[optB88-vdW//rev-vdW-DF2] elementary step Si(CH3)2(OC(CH3)(CHC(CH3)(O)))* → Si(CH3)2* + acac* over Co(0001), acac: acetylacetonate (remark: not checked against measurements): ΔE of reaction with adsorbates at infinite separation = 0.19 eV
[r2SCAN+rVV10//rev-vdW-DF2] elementary step hfac* → CF3C(O)CC(CF3)O* + H* over Ir(211), hfac: hexafluoroacetylacetonate (remark: not checked against measurements): ΔE of reaction with adsorbates at infinite separation = -0.30 eV
[RPBE//rev-vdW-DF2] SiCl3CH2CHCH2(ads) → SiCl2CH2CHCH2(ads) + Cl(ads) on Si-terminated PtSi(011) (axes b < a < c) (remark: not checked against measurements): ΔE of reaction with adsorbates at infinite separation = -0.64 eV
[r2SCAN+rVV10//rev-vdW-DF2] reaction CO* → C* + O* on Si-terminated IrSi(011) (axes b < a < c) (remark: not checked against measurements): ΔE of reaction with adsorbates at infinite separation = 1.65 eV
[RPBE//rev-vdW-DF2] transfer of one H atom from adsorbed Cp to the Si-terminated TaSi2(10-12) surface to leave adsorbed cyclo[CCHCHCHCH] (remark: not checked against measurements): ΔE of reaction with adsorbates at infinite separation = -0.14 eV
[HSE06-D3(BJ)//r2SCAN+rVV10] hydrogen-terminated Ge(001)-2×1 surface, reaction SiHSiH3(g) + H* → SiH2(SiH3)* (insertion in a surface bond) at a surface Sn atom next to Ge, 2.56 nm² cell (remark: not checked against measurements; a structure isn't fully relaxed): energy of reaction, from isolated reactants to product = -3.32 eV
[optB88-vdW//rev-vdW-DF2] fragmentation of the adsorbed aluminum amidinate Al(Me-amd)(CH3) into Al(Me-amd)* + CH3* on IrAl(110) terminated by a layer of aluminum and iridium atoms, Me-amd: N,N'-dimethylacetamidinate (remark: this method puts whole depositions too far uphill): ΔE of reaction with adsorbates at infinite separation = 0.01 eV
[rev-vdW-DF2] loss of one O atom from adsorbed CCHC(C)O to the Ru(10-11) surface, leaving CCHCC* and O* (remark: not checked against measurements): ΔE of reaction with adsorbates at infinite separation = -0.50 eV
[r2SCAN+rVV10//rev-vdW-DF2] loss of one H atom from adsorbed CH3CHO to the Cu(111) surface, leaving CH2CHO* and H* (remark: not checked against measurements): ΔE of reaction with adsorbates at infinite separation = -0.18 eV
[r2SCAN+rVV10] bare (110) face of tungsten, reaction [C5H4N]* + Hf(NEtMe)4 → NEtMe* + [C5H4N]Hf(NEtMe)3* (Hf(NEtMe)4 = tetrakis(ethylmethylamido)hafnium) at a full inhibitor layer of pyridine (bound by pyridine → C5H4N* + ½ H2; 4.7 per nm²), less one molecule per cell,, 1.48 nm² cell (remark: not checked against measurements): adsorbed-product state energy with respect to the isolated reactants = 0.43 eV
[optB88-vdW//rev-vdW-DF2] reaction cyclo[CH(SiCl)CHCHCHCH]* → (Cp)* + SiCl* on Ni/Si-terminated NiSi(010) (axes b < a < c) (remark: not checked against measurements): ΔE of reaction with adsorbates at infinite separation = -0.23 eV
[rev-vdW-DF2//r2SCAN+rVV10] bare TiN(100) surface, reaction WF6 → WF5* + F* at a full inhibitor layer of aniline (bound by aniline → C6H6N* + ½ H2; 4.5 per nm²), less one molecule per cell,, 1.78 nm² cell (remark: not checked against measurements): adsorbed-product state energy with respect to the isolated reactants = -2.89 eV
[RPBE//r2SCAN+rVV10] chlorine-terminated Si(001)-2×1 surface, reaction Ge2H6(g) + Cl* → GeH3* + GeH3Cl(g) (exchange with a surface group; the two bonds swap partners) at a surface Si atom, 2.36 nm² cell (remark: not checked against measurements; other bonds change too; the product isn't quite the equation's): E_rxn (separated products vs. separated reactants) = 1.47 eV, ΔE_rxn from the separated reactants to the adsorbed products, prior to desorption = 2.71 eV
[r2SCAN on r2SCAN+rVV10 geometries] porous methylated silica glass (SiCOH) containing two CH3 groups per three Si (modeled by Si27C18O45H54), reaction Si-CH3 + NH3 → Si-NH2 + CH4 of one molecule with one Si-CH3 bond, at one 1.84 Å bond picked as typical, with the attacked Si bonded to 3 O and 1 C, and the leaving C to 3 H and 1 Si at angles of 111°, 111° and 112° to the bond (remark: the same calculation in r2SCAN+rVV10 missed its lab check on reaction energies; the glass is a bond-switching model): overall reaction energy from the separated molecule and glass to the reacted glass and gaseous by-product (negative if exothermic) = -0.70 eV
[RPBE//r2SCAN+rVV10] Re(0001) with 1.0 Br per nm² on its terrace, etch step *Re + *Br → ReBr(g) (the Re is an adatom, and takes Br from the terrace), 1.05 nm² cell (remark: not checked against measurements): reaction energy with the products still adsorbed = 0.19 eV, ΔE_rxn with the product adsorbed in its lowest-energy form found = -0.45 eV
[r2SCAN+rVV10] otherwise H-covered Si(001)-2×1, reaction CH3* + H* → CH4(g) (recombinative desorption) at the two atoms of one dimer (Si-CH3 and Ge-H), 2.36 nm² cell (remark: not checked against measurements; other bonds change too; the surface rearranged as it relaxed): overall reaction energy, products separated = 1.62 eV, ΔEr to the adsorbed product state, prior to desorption = 1.46 eV, desorption energy of the volatile product = 0.16 eV
[rev-vdW-DF2] *NH2NH → *NHNH + *H on Rh(111) predosed with fluorine to 11.9 atoms nm⁻², 1.01 nm² cell (remark: not checked against measurements): ΔE of reaction with adsorbates at infinite separation = 1.29 eV
[r2SCAN+rVV10] amorphous SiO2 surface with an OH density of 4.1 nm⁻², reaction O-H* + AsH3 → O-AsH2* + H2, 1.45 nm² cell (remark: not checked against measurements; one patch of a glass that a learned potential made; the slab has a lower form): adsorbed-product state energy with respect to the isolated reactants = 0.22 eV, reaction energy including product desorption, relative to the separated reactants = 0.31 eV, ΔE_des (gaseous product) = 0.09 eV
[rev-vdW-DF2] surface decomposition of CH3NH* to CH3N* + H* on the Si termination of TiSi2(111) in the C54 phase (remark: not checked against measurements): ΔE of reaction with adsorbates at infinite separation = -0.06 eV
[optB88-vdW//rev-vdW-DF2] TaBr2* + H* → TaBr* + HBr* on the N-terminated ε-TaN(10-11) surface (remark: this method puts whole depositions too far uphill): ΔE of reaction with adsorbates at infinite separation = 2.36 eV
[optB88-vdW//rev-vdW-DF2] the reaction CH2N* → HCN* + H* on Si-terminated Mo3Si(110) (remark: not checked against measurements): ΔE of reaction with adsorbates at infinite separation = 0.71 eV
[r2SCAN on r2SCAN+rVV10 geometries] amorphous SiBCN with 8 at.% H (Si28B24N54C8H10 model), reaction B-N + H2O → B-OH + H-N of one molecule with one B-N bond, at one 1.49 Å bond picked as typical, with the attacked B bonded to 2 N and 1 C, and the leaving N to 1 B and 2 Si at angles of 104° and 129° to the bond (remark: the same calculation in r2SCAN+rVV10 missed its lab check on reaction energies; the glass is a bond-switching model; this glass's gap and easiest reactions may be those of defects): reaction energy ΔE referenced to the isolated molecule and the bare glass, negative if favorable = -0.59 eV
[rev-vdW-DF2//r2SCAN+rVV10] fluorinated (010)-oriented beta-phase Ga2O3, fluorine areal density 11.6×10¹⁴ cm⁻², ligand transfer F* + Al(CH3)3 → CH3* + AlF(CH3)2, which hands CH3 to a top Ga atom (originally bonded to 3 F and 2 O), 1.37 nm² cell (remark: not checked against measurements; the surface is metastable, as it has a lower form): reaction energy at infinite separation of both reactants and products = -1.34 eV, ΔE_rxn (separated reactants → adsorbed products, before desorption) = -2.60 eV, energy to desorb the gaseous product = 1.26 eV
[RPBE//rev-vdW-DF2] the reaction W(CH3)* + H* → W* + CH4* on Si-terminated tetragonal WSi2(112) (remark: this method puts whole depositions too far uphill): ΔE of reaction with adsorbates at infinite separation = 0.85 eV